First-principles data

Within PBEsol, at the ground state's structure, NaLiCa2Lu2Si2O8F4 (Fdd2) is found to have an estimated depth of the Ce³⁺ 5d level below the conduction band edge of 1.31 eV.

δ-strontium metasilicate was studied in PBEsol, at the ground state's structure, where its estimated depth of the Ce³⁺ 5d level below the conduction band edge equals 0.93 eV.